DFT results

DFT (PBE) predicts that Ti$_{4}$GaAl$_{3}$ in Pmmm (+1.5% biaxial strain in the (010) plane) has a maximum first-shell bond length around gallium of 2.867 Å and a lattice strain perpendicular to the (010) planes of -1.010 %.